Calculated properties

cubic Si [Fd-3m], Lomer edge dislocation with an Ni interstitial, Burgers vector 1/2⟨110⟩, line along ⟨110⟩, glide plane (001), core structure: 5/7 ring, one defect per 15.4 Å of line by r2SCAN (remark: this method missed its lab check; the crystal between the cell's cores is strongly sheared) -> binding energy to the dislocation in charge state 0 (positive = attractive) 0.41 eV
hexagonal SiC [P6_3mc], In substituting for Si at the C-core basal-plane 90° Shockley partial, 4H polytype, Burgers vector 1/3⟨1-100⟩, line along ⟨11-20⟩, glide plane (0001), core structure: glide set, with the double-period reconstruction, one defect per 12.3 Å of line by HSE06 on r2SCAN geometries (remark: the same calculation in r2SCAN missed its lab check in Si) -> binding energy to the dislocation in charge state -1 (positive = attractive) 1.14 eV, binding energy to the dislocation in charge state 0 (positive = attractive) 1.47 eV
cubic W [Im-3m], substitutional Al on the W site at the 1/2⟨111⟩ edge dislocation, b = 1/2⟨111⟩, line direction ⟨112⟩, slip plane (110), defect spacing of 7.7 Å along the line by PBEsol (remark: the same calculation in r2SCAN missed its lab check) -> Eb to the dislocation, positive if attractive 0.71 eV
Mo [Im-3m], Os on Mo's site at the 1/2⟨111⟩ screw dislocation, Burgers vector 1/2⟨111⟩, line along ⟨111⟩, one defect per 8.1 Å of line by r2SCAN on PBEsol geometries (remark: this method missed its lab check in other metals) -> Eb to the dislocation, positive if attractive 0.41 eV